MACE-MPA-0 (machine-learned potential) predicts that NbIr8 (I4/mmm) (remark: without LO-TO splitting) has a highest phonon wavenumber at q = 0 (without LO–TO splitting) of 193 cm^-1. optB88-vdW predicts that a neutral Cd vacancy (next to 3 S and 1 Se) in Cd5S2Se2Te (P1) (30-atom cell, from the pure elements) (remark: doubtful: it includes the strain energy of another functional's geometry) has a formation enthalpy of 3.26 eV. HISS predicts that the BiSF(11-20) surface (P63mc) (film 6.0 angstroms in thickness) has a theoretical Eg of 3.60 eV. HSE06 hybrid DFT gives Zn substituting for W in BaWO4 (C2/c) (1 in 4) a theoretical max. energy gap near EF of 2.840 eV, a theoretical E_LUMO − E_HOMO of 2.840 eV, a net μ_spin per cell of 4 μ_B and a maximum local spin moment of 0.843 μ_B. r2SCAN+SOC predicts that the Sc3RuPt2(10-10) surface (P-3m1) (film 11.8 angstroms in thickness) (remark: doubtful) has a N(E) within ~0.2 eV of EF of 0.499 states/eV per atom. HSE06 hybrid DFT gives the (10-10) surface of Y6MnSn2 (P-62m) (7.0 Å film) a theoretical Eg of 0.00 eV. r2SCAN+SOC gives Ru2Ir3Zn (P4/mmm) a theoretical Eg of 0.00 eV. PET-OMat-S (machine-learned potential) gives CaYAgAl (F-43m) (remark: without LO-TO splitting) a highest phonon wavenumber at q = 0 (without LO–TO splitting) of 222 cm^-1. DFT (PBEsol) predicts that Li2TiF6 (P-31m) (remark: doubtful) has a direction-averaged hole mass mh (harmonic mean) of 2.101 m_0. DFT (PBEsol) predicts that the Ge9C(100) surface (Imm2) (film 7.7 angstroms in thickness) has a N(E) within ~0.2 eV of EF of 0.137 states/eV per atom. HISS gives a two-dimensional (2D) nanosheet of HfPtSe3Te (Cm) (2-layer) (remark: doubtful) an ionization potential of 4.97 eV. HISS+SOC predicts that a Ga_In^× center (site 2 of 3) in In3Ga4AlSb8 (Pm) (32 atoms per supercell) has a theoretical max. energy gap near EF of 0.457 eV and a theoretical E_LUMO − E_HOMO of 0.457 eV. HISS gives a Sc_Hf center in Hf2MnPd9 (P4/mmm) (1/4 substitution) a N(E) within ~0.4 eV of EF of 0.268 states/eV per atom, a spin polarization ratio near the Fermi energy of -6.63 %, a net μ_spin per cell of 9.505 μ_B and a maximum local spin moment of 4.608 μ_B. DFT-LDA gives the Nb2Co(101) surface (I4/mcm) (film 9.6 angstroms in thickness) a theoretical Eg of 0.00 eV. r2SCAN+rVV10 gives Pb substituting for Al in Zn2AlNO2 (Cmc21) (1 in 6) a net μ_spin per cell of 0.926 μ_B and a maximum local spin moment of 0.203 μ_B. PET-OMAD-S (machine-learned potential) predicts that Y2PtAg (P4/mmm) has a Voigt–Reuss–Hill shear modulus of 33.61 GPa, a Young's modulus (Voigt–Reuss–Hill average) of 89.37 GPa, a C11 of 128.1 GPa, a C12 of 72.05 GPa, a C13 of 67.82 GPa and a C33 of 116.3 GPa. DFT-LDA predicts that a (001) thin film of Ca2PtAs2 (roughly 10 angstroms thick, using the ordered phase's crystallographic axes) has a N(E) within ~0.2 eV of EF of 0.589 states/eV per atom. HSEsol+SOC gives the Y2LuScO6(11-20) surface (P-6m2) (film 7.2 angstroms in thickness) an ionization potential of 5.61 eV. r2SCAN+rVV10 predicts that the Ca3InN3(001) surface (Cmcm) (film 10.0 angstroms in thickness) has an ionization potential of 3.69 eV. DFT-LDA predicts that a neutral Nb vacancy (site 1 of 2) in PtTiNb2S8 (P3m1) (36-atom cell, from the pure elements) (remark: doubtful: it includes the strain energy of another functional's geometry) has a formation enthalpy of 5.41 eV. DFT-LDA gives an Ag_Cu center in TaNb4Cu4Si4 (I4/m) (1/8 substitution) a N(E) within ~0.4 eV of EF of 0.336 states/eV per atom. optB88-vdW gives the ScAlN2(101) surface (P4/nmm) (film 11.5 angstroms in thickness) an electron affinity χ of 3.20 eV. DFT (PBEsol) predicts that TaTi2Ni3Al18 (C2) has a N(E) within ~0.4 eV of EF of 0.394 states/eV per atom and a mixing energy relative to TiNiAl6 and TaNiAl6 in the C2 structure of 0.441 meV per atom. DFT-LDA gives the TaAuAl(100) surface (P4/nmm) (film 8.5 angstroms in thickness) (remark: doubtful: it includes the strain energy of another functional's geometry) a surface energy γ of 2.10 J/m².